| Formula | Symmetry | System | Method | Density of states within about 0.4 eV of the Fermi level [states/eV per atom] |
|---|---|---|---|---|
| V3Ga2N | P4132 | O substituting for N, 1 in 4 | HSE06 | 0.440 |